Computed values

- Ag2Co5Cu (Cmmm): MS-B86bl (remark: doubtful: it includes the strain energy of another functional's geometry) E_f 0.28 eV/atom